Calculated properties

## bare W(110), reaction [C4H9S]* + ZrCl4 → Cl* + [C4H9S]ZrCl3 at a full inhibitor layer of butanethiol (bound by BuSH → C4H9S* + ½ H2; 6.1 per nm²), 1.48 nm² cell, gas at 10 Pa
transition-state theory on rev-vdW-DF2//r²SCAN+rVV10 results
remark: not checked against measurements; from a constrained structure, not a true saddle; the final products' energy is unknown; the top may be a constrained point on the way into the layer; with estimated vibrations
log10(net TOF / s⁻¹) at 150 °C, without competing reactions: -46.2
log10(net TOF / s⁻¹) at 250 °C, without competing reactions: -37.4
log10(net TOF / s⁻¹) at 350 °C, without competing reactions: -31.4

## pristine Co(0001), reaction [C4H9O3P]H* + Hf(NMe2)4 → [C4H9O3P]Hf(NMe2)3* + HNMe2 (Hf(NMe2)4 = tetrakis(dimethylamido)hafnium) at a full inhibitor layer of butylphosphonic acid (bound by BuPO3H2 → PC4H10O3* + ½ H2; 5.4 per nm²), A = 1.47 nm², P = 10 Pa
transition-state theory on rev-vdW-DF2//r²SCAN+rVV10 results
remark: not checked against measurements; a structure isn't fully relaxed; from a constrained structure, not a true saddle; the final products' energy is unknown; with estimated vibrations
log10(net TOF / s⁻¹) at 150 °C, without competing reactions: -58.0
log10(net TOF / s⁻¹) at 250 °C, without competing reactions: -47.9
log10(net TOF / s⁻¹) at 350 °C, without competing reactions: -41.1

## clean (100) surface of TiN, tricarbonyl(trimethylenemethane)ruthenium adsorbed on a full inhibitor layer of 1,3-dimethylimidazol-2-ylidene (bound by IMe → C5H7N2* + ½ H2; 3.4 per nm²), less one molecule per cell,, surface cell area 1.78 nm²
r²SCAN+rVV10 results
remark: not checked against measurements
molecular ΔE_ads (negative for binding): -0.83 eV

## (3 OH + 1 H2O) per 4 top Ga atoms on GaN(0001), reaction O-H* + MoO2Cl2 → O-MoO2Cl* + HCl, surface cell area 1.05 nm²
HSE06-D3(BJ)//r²SCAN+rVV10 results
remark: not checked against measurements; other bonds change too; the polar slab has an unscreened field; the slab has a lower form
ΔE, separated reactants → adsorbed products: -0.87 eV
reaction energy from the separated reactants to the separated products: -0.45 eV
energy required to desorb the gaseous product: 0.41 eV